[AM05] manganese aluminum (space group I41/amd), (101) surface plane, 6.6 Å thick film (remark: doubtful: it includes the strain energy of another functional's geometry): surface energy = 2.7 J/m²
[r2SCAN] strontium metasilicate (space group Pm-3m), neutral Sr on the Si site, supercell of 40 atoms (remark: doubtful): net spin moment of the cell = 1.998 μB